| compound | space group | system | lab value | functional | result |
|---|---|---|---|---|---|
| AlBS$_{3}$ | No. 15 | - | - | HSEsol | calculated band gap 1.8 eV |
| Ga$_{2}$Be$_{3}$B$_{2}$S$_{9}$ | No. 1 | - | - | DFT-r2SCAN | calculated band gap 3.0 eV |
| alpha-Ir$_{2}$CeSi$_{2}$ | - | - | Ir2CeSi2 (phase not stated): band gap 0 eV (a metal, no gap) | DFT-PBE | calculated band gap 0.0 eV |
| NiLaSb | No. 194 | compare: mixture | - | DFT-PBEsol | DFT energy gap at the PBEsol level 0.00 eV |
| FeAgTl$_{2}$F$_{6}$ | No. 225 | - | - | DFT-r2SCAN | mean atomic volume 16 Å³ per atom |
| MnKSb$_{2}$ | No. 129 | - | - | DFT-r2SCAN | mean atomic volume 31 Å³ per atom |
| RbClO$_{4}$ (rubidium perchlorate) | No. 125 | - | - | DFT-HSE06 | calculated band gap 7.3 eV |
| BiCs$_{4}$SbCl$_{12}$ | No. 160 | - | - | r2SCAN+rVV10 | D$_{calc}$ 3.76 g/cc; energy relative to competing phases 24 meV/atom; crystal binding energy relative to isolated atoms 3.06 eV/atom |
| Be$_{3}$PbO$_{4}$ | No. 190 | - | - | DFT-r2SCAN | magnetization M 0.0 μB/atom |
| tavorite lithium iron fluorosulphate | No. 2 | - | - | the removal of an element (r2SCAN+U, with a rival that only a learned potential relaxed), in part estimated by learned potentials | energy above competing phases after complete Li removal -8 meV/atom; E$_{hull}$ after complete Li extraction -8 meV/atom |
| HoB$_{4}$ (holmium tetraboride) | No. 127 | - | - | DFT-PBE | mean atomic volume 10 Å³ per atom |
| TiFeCsO$_{4}$ | No. 173 | - | - | r2SCAN+U | mean atomic volume 19 Å³ per atom |